{"formula": "Lu2BiSbO8", "sg": "C2", "xc": "revPBE0+SOC", "calculated band gap [eV]": 3.59}
{"formula": "sodium zinc oxide (Na2ZnO2)", "sg": "Ibam", "xc": "hybrid DFT (HSE06)", "calculated band gap [eV]": 3.10}
{"formula": "W2Ta2S7Se", "sg": "P3m1", "xc": "HISS+SOC", "calculated band gap [eV]": 0.00}
{"formula": "FrLiZnTeSe", "sg": "C222_1", "xc": "hybrid DFT (HSE06)", "calculated band gap [eV]": 2.46}
{"formula": "LaPd5P", "sg": "P4/mmm", "xc": "hybrid DFT (HSE06)", "calculated band gap [eV]": 0.00}
{"formula": "beryllium mercury zinc sulfide (BeHgZn2S4)", "sg": "R3m", "xc": "DD-RSH-CAM+SOC", "calculated band gap [eV]": 2.42}
{"formula": "FePtNi intermetallic", "sg": "I4mm", "case": "under biaxial strain of +2.4% in the (110) plane", "xc": "AM05", "calculated band gap [eV]": 0.00}
{"formula": "Sc2PC", "sg": "R-3m", "xc": "SCAN", "calculated band gap [eV]": 0.00}
{"formula": "wurtzite ZnO", "sg": "P6_3mc", "experiment": "band gap 3.3 eV (hexagonal)", "xc": "hybrid DFT (HSE06)", "calculated band gap [eV]": 2.49}
{"formula": "Be2Zn3STe4", "sg": "R3m", "xc": "DFT (PBEsol)", "calculated band gap [eV]": 0.96}
{"formula": "Sn6STe5", "sg": "C2/m", "case": "in the unit cell of Pb6STe5", "xc": "DFT (r2SCAN)", "calculated band gap [eV]": 0.16}
{"formula": "Ca4CuZn intermetallic", "sg": "P4/mmm", "xc": "DFT (r2SCAN)", "calculated band gap [eV]": 0.00}
{"formula": "magnesium lead tin selenide (Mg2PbSnSe4)", "sg": "Pmm2", "xc": "WC", "calculated band gap [eV]": 0.63}
{"formula": "B2PSb", "sg": "P-4m2", "case": "in the unit cell of B2PAs", "xc": "B3PW91", "calculated band gap [eV]": 1.56}
{"formula": "Hg2Tl4Cl3F", "sg": "C222", "xc": "PBE0-1/3", "calculated band gap [eV]": 3.91}
{"formula": "bismuth selenide (Bi2Se3)", "sg": "R-3c", "experiment": "Bi2Se3 (tetradymite, R-3m): band gap 0.27 eV (298 K)", "xc": "DFT (PBEsol)", "calculated band gap [eV]": 0.63}